Calculated properties

With HSE06+D3, we obtain for Sn(BF4)2 (P4/nnc, #126) (remark: with a line 81% as strong at 1069 cm⁻¹) a wavenumber of the strongest Raman band above 50 cm⁻¹ at the HSE06 level of 792 cm-1.
With HSE06+D3, we obtain for InSbS3 (P2_1/m, #11) (remark: with a line 98% as strong at 69 cm⁻¹) a wavenumber of the strongest Raman band above 50 cm⁻¹ at the HSE06 level of 279 cm-1.